First-principles data

hydroxyl-terminated monoclinic HfO2(-111) with 2.3 terminal and 2.3 bridged OH per nm², band of the bend of OH bonded to two Hf (the highest in wavenumber of 4 such; one mode per cell) at the reacting site after the step O-HfCl3* + H2O → O-HfCl2(OH)* + HCl (earlier: HfCl4 binds at O-H and loses Cl as HCl), cell area 1.3 nm²; r²SCAN+rVV10 (remark: such values missed their lab check in r2SCAN+rVV10; the product may have lower forms); harmonic normal-mode frequency: 827 cm^-1; harmonic freq. (deuterated, H → D): 609 cm^-1
SiO2(101) (α-cristobalite, 4.9 single silanols/nm²), band of the C-O stretch of CO bonded to Ru (the lower in wavenumber of 2 such; one mode per cell) at the reacting site before the step O-Ru(C5H5)(CO)2* + H2O → O-Ru(OH)(CO)2* + CpH (earlier: RuCpEt(CO)2 binds at O-H and loses Et as C2H6), cell area 1.6 nm²; PBEsol (remark: such values missed their lab check in r2SCAN+rVV10); harmonic normal-mode frequency: 1995 cm^-1
GaN (gallium(III) nitride), B–O defect pair (B_Ga–O_N), charge +1, Cs symmetry, local vibrational mode: the 2nd highest of 10; RPBE at r²SCAN's lattice; mode frequency (harmonic): 927 cm^-1
adsorbate-free Mo(110), band of the symmetric Co-C stretch of CH bonded to two C and Co (one mode per cell) at the reacting site after the step CoCp(CO)2 → Co(C5H5)(CO)* + CO*, cell area 1.1 nm²; rev-vdW-DF2 (remark: such values missed their lab check in r2SCAN+rVV10; the product may have lower forms); harmonic normal-mode frequency: 394 cm^-1
α-aluminum oxide, C–La defect pair (C_Al–La_Al), charge 0, C1 symmetry, local vibrational mode: the 3rd highest of 3, mainly a stretch of O-C; RPBE at r²SCAN's lattice (remark: its lab check passed, but had no case like this); mode frequency (harmonic): 925 cm^-1
NH2/NH-terminated β-Si3N4(0001) (6.0 NH2 nm⁻², 6.0 NH nm⁻²), band of the free N-H stretch of hydrogen-bonded NH2 bonded to Hf and Si (one mode per cell) at the reacting site after the step N-H* + HfBr4 → N-HfBr3* + HBr, cell area 1.5 nm²; PBEsol (remark: such values missed their lab check in r2SCAN+rVV10; the product may have lower forms); harmonic normal-mode frequency: 3332 cm^-1
amorphous InGaZnO4 surface with 6.9 OH groups per nm², band of the bend of OH bonded to In and Zr (the 3rd highest in wavenumber of 3 such; one mode per cell) at the reacting site after the step O-ZrCl3* + H2O → O-ZrCl2(OH)* + HCl (earlier: ZrCl4 binds at O-H and loses Cl as HCl), cell area 1.2 nm²; r²SCAN+rVV10 (remark: such values missed their lab check in r2SCAN+rVV10; one small patch, and a learned potential made the glass; other bonds also changed, which the equation doesn't show; the product may have lower forms); harmonic normal-mode frequency: 788 cm^-1; harmonic freq. (deuterated, H → D): 617 cm^-1
hydroxylated monoclinic ZrO2(-111), with 4.5 bridging OH per nm², band of the Hf-Cl stretch of Cl bonded to Hf (mixed with the antisymmetric Zr-O stretch of O bonded to Hf and two Zr; one mode per cell) at the reacting site after the step O-H* + HfCl4 → O-HfCl3* + HCl, 1.3 nm² cell; r²SCAN+rVV10 (remark: such values missed their lab check in r2SCAN+rVV10; the product may have lower forms; less sure, as it couples to atoms that were held); harmonic normal-mode frequency: 345 cm^-1; harmonic freq. (deuterated, H → D): 342 cm^-1
sinoite (disilicon dinitride oxide), B–O defect pair (B_Si–O_N), charge 0, C1 symmetry, local vibrational mode: the 2nd highest of 2, in a phonon gap; PBEsol at r²SCAN's lattice (remark: its lab check passed, but had no case like this; may lie within the host's longitudinal optical band); mode frequency (harmonic): 802 cm^-1
otherwise H-covered Si(001)-2×1, band of the twist of GeH2 bonded to two Ge (one mode per cell) at the reacting site after the step Ge2H6(g) → Ge2H5* + H* (at the two atoms of one dimer (bare Si and bare Ge)), 2.4 nm² cell; PBEsol (remark: the product may have lower forms); harmonic normal-mode frequency: 599 cm^-1
adsorbate-free Ru(0001), band of the rock of CH3 bonded to Al (the lower in wavenumber of 2 such; one mode per cell) at the reacting site after the step AlMe2(OiPr) → AlMe(OiPr)* + Me*, cell area 1.0 nm²; PBEsol (remark: such values missed their lab check in r2SCAN+rVV10; the product may have lower forms); harmonic normal-mode frequency: 587 cm^-1
4H-silicon carbide, Be atom occupying a Si lattice site, 4H polytype, charge -1, Cs symmetry, local vibrational mode: the highest of 3, in a phonon gap; r2SCAN (remark: its lab check passed, but had no case like this); mode frequency (harmonic): 710 cm^-1
diamond-cubic Ge (Fd-3m), As on Ge's site next to Si on Ge's site, at the measured lattice, charge +1, C3v symmetry, local vibrational mode: the highest of 2, 2-fold degenerate; PBEsol; vibrational wavenumber in the harmonic approximation using a cell with 64 sites and a single k point: 379 cm^-1